DFT results

Task: estimate the PBEsol result for Na$_3$V$_6$N$_{11}$ in No. 100 (P = 12 GPa).
Answer: volumetric change -19.45 %

Q: What does PBE give for CoAu3AgCd3 in P4mm?
A: The mean atomic volume is 18.2 A^3/atom.